gas-phase reaction GaH3(NHMe2) → GaH3 + HNMe2
functional: PBE0-D3(BJ)
remark: this method missed its lab check
bond dissociation energy at 298 K (as an enthalpy): 103.8 kJ/mol
reaction entropy ΔS$_{r}$ (298 K, 1 bar): 143 J/(mol K)

bare tungsten(110), HfCl4 adsorbed on a full inhibitor layer of 1,2,4-triazole (bound by triazole → C2H3N3*; 2.7 per nm²), less one molecule per cell,, 1.48 nm² cell, gas at 10 Pa
functional: transition-state theory on optB88-vdW//r²SCAN+rVV10
remark: not checked against measurements; with estimated vibrations
log₁₀ of the equilibrium fractional surface coverage of the undissociated molecule at 250 °C, reactions excluded: 0.0

MgO (space group Fm-3m), interstitial Fe, charge +2, 4 unpaired electrons
functional: PBEsol (partly with r²SCAN force constants) + T-matrix
remark: not checked against measurements; the defect's scattering is probably a little low; a weak resonance can come from the cell's size; leaves out scattering by the defect's spin or reorientation
frequency of resonant phonon scattering: 1.9 THz

gas-phase dissociative ionization e⁻ + Ru(PhEt)(dmbd) → Ru(dmbd)⁺ + PhEt + 2 e⁻, PhEt: ethylbenzene, dmbd: 2,3-dimethylbutadiene
functional: PBE0-D3(BJ)//ωB97X-D3(BJ)
remark: not checked against measurements
thermochemical reaction threshold ΔE(0 K): 9.09 eV

gas-phase dissociative electron attachment e⁻ + HfCl2(OiPr) → HfCl(OiPr) + Cl⁻
functional: r²SCAN-D4//ωB97X-D3(BJ)
remark: not checked against measurements; the spin-orbit correction may lower a closed shell slightly too much
thermochemical reaction threshold ΔE(0 K): 1.87 eV

electron-impact dissociative attachment of CrBr$_{2}$ gas forming CrBr and Br⁻
functional: CCSD(T)//ωB97X-D3(BJ)
remark: not checked against measurements
thermochemical reaction threshold ΔE(0 K): 0.02 eV

amorphous InGaZnO_x (In/Ga/Zn molar ratio 5/1/3), O atom (bonded to 1 In, 1 Ga and 1 Zn at 1.80 to 2.19 Å), defect-free, quenched sample 1
functional: DFT (r2SCAN)
remark: such values missed their lab check; a learned potential made the glass
¹⁷O quadrupole coupling constant (C_Q): 5.07 MHz
quadrupolar asymmetry parameter η$_{Q}$: 0.31

low-density amorphous InGaZnO$_{4}$ (5.53 g/cm³), In atom (bonded to 6 O; 3.54 Å from the defect) at an O vacancy holding one H (charge +1; as H on metal; the missing O was bonded to 3 In and 1 Ga; nearest metals Ga at 1.9 Å, In at 2.2 Å, In at 2.4 Å, In at 2.6 Å and Zn at 3.3 Å)
functional: LAK on r²SCAN geometries
remark: such values missed their lab check, which had only other elements; a learned potential made the glass; includes a lasting rearrangement of the glass; the sign means little, as η is near 1
QCC C_Q for In-115: -198 MHz

free-standing HfO$_{2}$ slab (parent phase: monoclinic P21/c, orientation: (010), cation layers: 6), with 1 × (O replaced by NH) on each face per 26 Å² cell
functional: one-shot HSE06 on r²SCAN+rVV10 orbitals and geometries
remark: not checked against measurements; sensitive to the arrangement of H; the k-mesh can miss a band edge
IP (average of both sides): 7.07 eV
electron affinity referenced to the mean vacuum level of the two surfaces: 2.27 eV
computed band gap (counting any surface states): 4.8 eV

C (space group Fd-3m), Cu on C's site, net spin 2 μB at charge +1 and 3 μB at charge 0
functional: DD-r²SCAN
remark: the spin is unsure
total mass-weighted distortion ΔQ (+1/0): 0.84 amu^½ Å
max. atomic displacement, +1/0: 0.09 Å

bare molybdenum(110), MoOF4 adsorbed on a full inhibitor layer of bis(dimethylamino)dimethylsilane (bound by SiMe2(NMe2)2 → SiC6H17N2* + ½ H2; 2.0 per nm²), 1.54 nm² cell
functional: r²SCAN+rVV10
remark: the inhibitors move aside, over an unknown barrier
shortest distance from the molecule's O to the surface's Mo: 2.05 Å
shortest Mo_mol···Mo_surf contact: 2.63 Å
z-position of the precursor Mo relative to the top heavy atom of the undisturbed layer: -3.2 Å
Bader net charge of the adsorbate: -2.42 e

single hydrogen adatom on the clean (001) face of tetragonal W$_{2}$N isostructural with β-Mo$_{2}$N
functional: transition-state theory on r²SCAN+rVV10 with rev-vdW-DF2's prefactor
remark: this method missed its lab check on barriers; the slab's magnetism may be an artefact; the surface is metastable, as it has a lower form
hop frequency per pathway in the easiest direction at 25 °C: 3e+07 s⁻¹
hop frequency per pathway in the easiest direction at 100 °C: 4e+08 s⁻¹
hop frequency per pathway in the easiest direction at 250 °C: 8e+09 s⁻¹
hop frequency per pathway in the easiest direction at 400 °C: 4.3e+10 s⁻¹

anatase cell of 8 TiO$_{2}$ units with 2 Ga and 2 Sb occupying Ti positions, lowest arrangement found, stress-free, space group P2
functional: DFT-PBEsol
remark: not checked against measurements
frequency of the lowest optical mode at Γ in the 24-atom cell without LO-TO splitting: 66 cm^-1
ω$_{max}$(Γ) (optical modes, 24-atom cell, no LO-TO splitting): 810 cm^-1

surface reaction CH$_{2}$C(O)CHC(CH$_{2}$)O* → CH$_{2}$CCHC(CH$_{2}$)O* + O* on the Si-terminated PtSi(011) surface (axes b < a < c)
functional: rev-vdW-DF2
remark: the barrier may be too low, as DFT didn't follow the whole path
breaking C-O bond distance at the TS: 2.30 Å
absolute value of the transition-state imaginary frequency, frozen slab: 189 cm^-1
q$_{ads}$(TS), net Bader charge: -2.17 e
ZPE correction to the forward barrier: -0.12 eV

loss of one H atom from adsorbed SiH$_{2}$CH$_{3}$ to the Co/Si-terminated CoSi(100) surface, leaving SiHCH$_{3}$* and H*
functional: r²SCAN+rVV10//rev-vdW-DF2
remark: the same calculation in rev-vdW-DF2 missed its lab check; the slab's lower magnetic state isn't used
activation barrier relative to the adsorbed reactant: 0.08 eV

O_i defect in amorphous Ga-Zn oxide, cation ratio Ga:Zn = 2:1, at a site where it rests at charge 0 as a peroxide ion, with O bonded to Ga at 2.04 Å, Ga at 2.21 Å, and O bonded to Zn at 1.94 Å, Ga at 2.03 Å, Fermi level at the conduction band minimum, against ½O2
functional: HISS
remark: a learned potential made the glass; not checked against measurements, and a related check on crystals missed; a single hole may be bound too weakly; one site in one model
formation energy at charge -1: -0.58 eV